Computed values

Nb2Rh (I4/mcm), (100) surface, 12.4 Å film
functional: r2SCAN+SOC
surface formation energy: 2.51 J m⁻²